{"compound": "non-polar orthorhombic HfO₂ (space group Pbcn) co-doped with 3.12 cat.% Y and 3.12 cat.% Ta", "system": "σ = 0, single SQS configuration, Hf₃₀YTaO₆₄", "method": "r2SCAN", "remark": "not checked against measurements", "energy relative to the polar orthorhombic Pca2_1 phase [meV per formula unit]": 17.3}
{"compound": "P42/nmc tetragonal Hf₀.₅Zr₀.₅O₂, Ca on 9.38% of cation sites, compensating O vacancies on 4.69% of O sites", "system": "σ = 0, single SQS configuration, Zr₁₅Hf₁₄Ca₃O₆₁", "method": "PBEsol", "remark": "the same calculation in r2SCAN+rVV10 missed its lab check; a more distorted form of the stress-free polar phase is lower; the tetragonal cell is distorted, and is tetragonal only on average; nearer to cubic than to tetragonal", "energy relative to the polar orthorhombic Pca2_1 phase [meV per formula unit]": -77.0}
{"compound": "non-polar orthorhombic (Pbcn) HfO2 with Ce on 3.12% of the cation sites", "system": "stress-free, one quasi-random Hf31CeO64 cell", "method": "HSE06 on r²SCAN+rVV10 geometries", "remark": "not checked against measurements", "energy relative to the polar orthorhombic Pca2_1 phase [meV per formula unit]": -2.5}
{"compound": "P21/c HfO₂ with 12.5% of the cations replaced by Nd, charge-balanced by O vacancies at 3.12% site concentration", "system": "σ = 0, single SQS configuration, Hf₂₈Nd₄O₆₂", "method": "LDA", "remark": "not checked against measurements; the polar phase is strongly distorted", "energy relative to the polar orthorhombic Pca2_1 phase [meV per formula unit]": -8.2}
{"compound": "lutetium and niobium co-doped tetragonal-phase HfO₂ (P42/nmc), at 12.5% and 12.5% of cation sites, respectively", "system": "σ = 0, single SQS configuration, Hf₂₄Lu₄Nb₄O₆₄", "method": "HSE06 on r²SCAN+rVV10 geometries", "remark": "the same calculation in r2SCAN+rVV10 missed its lab check", "energy relative to the polar orthorhombic Pca2_1 phase [meV per formula unit]": 16.8}
{"compound": "Ce-substituted HfO₂ (monoclinic, P21/c) with a Ce cation fraction of 9.38%", "system": "σ = 0, single SQS configuration, Hf₂₉Ce₃O₆₄", "method": "LDA", "remark": "not checked against measurements", "energy relative to the polar orthorhombic Pca2_1 phase [meV per formula unit]": -24.6}
{"compound": "Ce-substituted HfO₂ with the tetragonal P42/nmc structure and an Ce cation fraction of 6.25%", "system": "σ = 0, single SQS configuration, Hf₃₀Ce₂O₆₄", "method": "r2SCAN", "remark": "the same calculation in r2SCAN+rVV10 missed its lab check", "energy relative to the polar orthorhombic Pca2_1 phase [meV per formula unit]": 69.7}
{"compound": "antipolar o-Hf₀.₅Zr₀.₅O₂ (Pbca) containing 6.25% Y and 6.25% Sc on a cation basis plus compensating V_O on 3.12% of the O sublattice", "system": "σ = 0, single SQS configuration, Hf₁₄Zr₁₄Y₂Sc₂O₆₂", "method": "HSE06 on r²SCAN+rVV10 geometries", "remark": "not checked against measurements; the polar phase is strongly distorted", "energy relative to the polar orthorhombic Pca2_1 phase [meV per formula unit]": 2.2}
{"compound": "tetragonal (P42/nmc) Hf0.5Zr0.5O2 with Nb on 6.25% of the cation sites and N on 3.12% of the anion sites", "system": "stress-free, one quasi-random Hf15Zr15Nb2O62N2 cell", "method": "LDA", "remark": "the same calculation in r2SCAN+rVV10 missed its lab check", "energy relative to the polar orthorhombic Pca2_1 phase [meV per formula unit]": 36.6}
{"compound": "t-ZrO₂ (space group P42/nmc) co-doped with 6.25% Gd and 3.12% Ti on cation sites plus 1.56% compensating V_O per O site", "system": "σ = 0, single SQS configuration, Zr₂₉Gd₂TiO₆₃", "method": "r2SCAN", "remark": "the same calculation in r2SCAN+rVV10 missed its lab check", "energy relative to the polar orthorhombic Pca2_1 phase [meV per formula unit]": -10.8}
{"compound": "monoclinic (P21/c) Hf0.5Zr0.5O2 with Gd on 6.25% of the cation sites, Si on 3.12% of the cation sites and compensating vacancies on 1.56% of the O sites", "system": "stress-free, one quasi-random Zr15Hf14Gd2SiO63 cell", "method": "HSE06 on r²SCAN+rVV10 geometries", "remark": "not checked against measurements", "energy relative to the polar orthorhombic Pca2_1 phase [meV per formula unit]": -54.5}
{"compound": "monoclinic (P21/c) ZrO2 with Ga on 3.12% of the cation sites and Nb on 3.12% of the cation sites", "system": "stress-free, one quasi-random Zr30GaNbO64 cell", "method": "r2SCAN", "remark": "not checked against measurements", "energy relative to the polar orthorhombic Pca2_1 phase [meV per formula unit]": -49.4}
{"compound": "Pbca-phase ZrO₂:Ca (Ca on 3.12% of cation sites) with compensating vacancies on 1.56% and further uncompensated vacancies on 1.56% of O sites", "system": "σ = 0, single SQS configuration, Zr₃₁CaO₆₂", "method": "HSE06 on r²SCAN+rVV10 geometries", "remark": "not checked against measurements", "energy relative to the polar orthorhombic Pca2_1 phase [meV per formula unit]": -5.1}
{"compound": "P42/nmc tetragonal ZrO₂, Sc on 12.5% of cation sites, compensating O vacancies on 3.12% of O sites", "system": "σ = 0, single SQS configuration, Zr₂₈Sc₄O₆₂", "method": "r2SCAN", "remark": "the same calculation in r2SCAN+rVV10 missed its lab check; the polar phase is strongly distorted", "energy relative to the polar orthorhombic Pca2_1 phase [meV per formula unit]": -6.4}
{"compound": "tetragonal (P42/nmc) HfO₂ with Zr on 25% of the cation sites, the dopants occupying adjacent cation planes in turn, normal to the b axis of the polar phase", "system": "fully relaxed Hf₂₄Zr₈O₆₄ supercell", "method": "r2SCAN", "remark": "the same calculation in r2SCAN+rVV10 missed its lab check", "energy relative to the polar orthorhombic Pca2_1 phase [meV per formula unit]": 69.6}
{"compound": "non-polar orthorhombic (Pbcn) HfO2 with Y on 3.12% of the cation sites and F on 1.56% of the anion sites", "system": "stress-free, one quasi-random Hf31YO63F cell", "method": "LDA", "remark": "not checked against measurements", "energy relative to the polar orthorhombic Pca2_1 phase [meV per formula unit]": 128.2}
{"compound": "P21/c ZrO₂ with 9.38% of the cations replaced by Sr, charge-balanced by O vacancies at 4.69% site concentration", "system": "σ = 0, single SQS configuration, Zr₂₉Sr₃O₆₁", "method": "PBEsol", "remark": "not checked against measurements", "energy relative to the polar orthorhombic Pca2_1 phase [meV per formula unit]": -25.9}
{"compound": "V-doped t-HfO₂ (P42/nmc) with 12.5% of cation sites substituted and 3.12% of cation sites vacant for charge compensation", "system": "σ = 0, single SQS configuration, Hf₂₇V₄O₆₄", "method": "r2SCAN", "remark": "the same calculation in r2SCAN+rVV10 missed its lab check; the tetragonal cell is distorted, and is tetragonal only on average", "energy relative to the polar orthorhombic Pca2_1 phase [meV per formula unit]": -15.3}
{"compound": "antipolar o-ZrO₂ (Pbca) containing 12.5% Al and 6.25% Ge on a cation basis plus compensating V_O on 3.12% of the O sublattice", "system": "σ = 0, single SQS configuration, Zr₂₆Al₄Ge₂O₆₂", "method": "HSE06 on r²SCAN+rVV10 geometries", "remark": "not checked against measurements; the polar phase is strongly distorted", "energy relative to the polar orthorhombic Pca2_1 phase [meV per formula unit]": -4.2}
{"compound": "tetragonal (P42/nmc) Hf0.5Zr0.5O2 with Al on 6.25% of the cation sites, Ge on 3.12% of the cation sites and compensating vacancies on 1.56% of the O sites", "system": "stress-free, one quasi-random Zr15Hf14Al2GeO63 cell", "method": "HSE06 on r²SCAN+rVV10 geometries", "remark": "the same calculation in r2SCAN+rVV10 missed its lab check; the tetragonal cell is distorted, and is tetragonal only on average", "energy relative to the polar orthorhombic Pca2_1 phase [meV per formula unit]": -22.5}
{"compound": "Ce-substituted ZrO₂ with the tetragonal P42/nmc structure and an Ce cation fraction of 18.8%", "system": "σ = 0, single SQS configuration, Zr₂₆Ce₆O₆₄", "method": "r²SCAN+rVV10", "remark": "this method missed its lab check", "energy relative to the polar orthorhombic Pca2_1 phase [meV per formula unit]": -7.9}
{"compound": "antipolar Pbca phase of HfO₂ with 6.25% C substitution on the cation sublattice", "system": "σ = 0, single SQS configuration, Hf₃₀C₂O₆₄", "method": "HSE06 on r²SCAN+rVV10 geometries", "remark": "not checked against measurements", "energy relative to the polar orthorhombic Pca2_1 phase [meV per formula unit]": -4.3}
{"compound": "monoclinic ZrO₂ (P21/c) missing 6.25% of its O atoms, with the resulting vacancies uncompensated", "system": "fully relaxed Zr₃₂O₆₀ supercell", "method": "LDA", "remark": "not checked against measurements", "energy relative to the polar orthorhombic Pca2_1 phase [meV per formula unit]": -26.4}
{"compound": "P21/c monoclinic phase of ZrO₂ with Sc dopants on 12.5% of cation sites and Ta co-dopants on 12.5%", "system": "σ = 0, single SQS configuration, Zr₂₄Sc₄Ta₄O₆₄", "method": "r2SCAN", "remark": "not checked against measurements", "energy relative to the polar orthorhombic Pca2_1 phase [meV per formula unit]": -51.7}
{"compound": "P42/nmc tetragonal HfO₂, Fe on 12.5% of cation sites, compensating O vacancies on 3.12% of O sites", "system": "σ = 0, single SQS configuration, Hf₂₈Fe₄O₆₂", "method": "r²SCAN+rVV10", "remark": "this method missed its lab check; the tetragonal cell is distorted, and is tetragonal only on average", "energy relative to the polar orthorhombic Pca2_1 phase [meV per formula unit]": -17.3}
{"compound": "monoclinic (P21/c) ZrO₂ where La occupies 3.12% of the cation sites and F occupies 1.56% of the anion sites", "system": "σ = 0, single SQS configuration, Zr₃₁LaO₆₃F", "method": "r²SCAN+rVV10", "remark": "not checked against measurements", "energy relative to the polar orthorhombic Pca2_1 phase [meV per formula unit]": -26.2}
{"compound": "lutetium and tantalum co-doped tetragonal-phase Hf₀.₅Zr₀.₅O₂ (P42/nmc), at 6.25% and 6.25% of cation sites, respectively", "system": "σ = 0, single SQS configuration, Hf₁₄Zr₁₄Lu₂Ta₂O₆₄", "method": "r2SCAN", "remark": "the same calculation in r2SCAN+rVV10 missed its lab check", "energy relative to the polar orthorhombic Pca2_1 phase [meV per formula unit]": 46.0}
{"compound": "yttrium and silicon co-doped monoclinic ZrO₂ (P21/c) on 6.25% and 3.12% of cation sites respectively, with 1.56% of O sites vacant for charge compensation", "system": "σ = 0, single SQS configuration, Zr₂₉Y₂SiO₆₃", "method": "HSE06 on r²SCAN+rVV10 geometries", "remark": "not checked against measurements", "energy relative to the polar orthorhombic Pca2_1 phase [meV per formula unit]": -53.5}
{"compound": "tetragonal (P42/nmc) HfO2 with Gd on 6.25% of the cation sites, Si on 3.12% of the cation sites and compensating vacancies on 1.56% of the O sites", "system": "stress-free, one quasi-random Hf29Gd2SiO63 cell", "method": "HSE06 on r²SCAN+rVV10 geometries", "remark": "the same calculation in r2SCAN+rVV10 missed its lab check; the tetragonal cell is distorted, and is tetragonal only on average", "energy relative to the polar orthorhombic Pca2_1 phase [meV per formula unit]": -13.4}
{"compound": "P21/c monoclinic phase of ZrO₂ with La dopants on 3.12% of cation sites and Ta co-dopants on 3.12%", "system": "σ = 0, single SQS configuration, Zr₃₀LaTaO₆₄", "method": "r²SCAN+rVV10", "remark": "not checked against measurements", "energy relative to the polar orthorhombic Pca2_1 phase [meV per formula unit]": -25.8}
{"compound": "antipolar o-ZrO₂ (Pbca) containing 12.5% Al and 6.25% Ti on a cation basis plus compensating V_O on 3.12% of the O sublattice", "system": "σ = 0, single SQS configuration, Zr₂₆Al₄Ti₂O₆₂", "method": "r2SCAN", "remark": "not checked against measurements", "energy relative to the polar orthorhombic Pca2_1 phase [meV per formula unit]": 25.7}
{"compound": "antipolar orthorhombic (Pbca) ZrO2 with Ga on 3.12% of the cation sites and F on 1.56% of the anion sites", "system": "stress-free, one quasi-random Zr31GaO63F cell", "method": "r²SCAN+rVV10", "remark": "not checked against measurements", "energy relative to the polar orthorhombic Pca2_1 phase [meV per formula unit]": -8.1}